Relaxed structures from a DFT study of the aqueous oxidation of the Si-Ge bond of SiH2(GeH3)-GeH3 (a cluster model of SiGe) by H2O2; no further explicit waters, one-step oxidation

They can include metastable forms and fragments. Learned potentials proposed many of the starting structures.

The reactants' complex (2 Ge, 10 H, 2 O and 1 Si atoms, singlet), relaxed in B3LYP-D4 in a continuum of water:
15
pbc="F F F"
Ge 1.574 1.073 -1.036
Si -0.417 -0.176 -1.466
Ge -0.656 -2.014 0.044
O -1.345 1.395 1.959
O -0.097 1.187 2.639
H 1.738 2.234 -2.039
H 2.815 0.162 -1.138
H 1.565 1.688 0.381
H -1.604 0.715 -1.372
H -0.353 -0.701 -2.858
H -0.889 -1.521 1.488
H 0.618 -2.884 0.039
H -1.851 -2.906 -0.354
H -1.654 0.484 1.8
H 0.555 1.264 1.914

The products' complex (2 Ge, 10 H, 2 O and 1 Si atoms, singlet), relaxed in B3LYP-D4 in a continuum of water:
15
pbc="F F F"
Ge 1.712 0.64 1.686
Si 0.399 -1.073 0.663
Ge -2.004 -1.018 -1.431
O -0.054 2.273 -1.2
O -0.585 -0.373 -0.466
H 0.819 1.652 2.432
H 2.696 0.023 2.703
H 2.531 1.414 0.631
H 1.281 -2.087 0.021
H -0.42 -1.782 1.684
H -1.418 -1.967 -2.486
H -2.636 0.24 -2.033
H -2.913 -1.741 -0.426
H 0.823 2.457 -0.831
H -0.232 1.341 -0.946
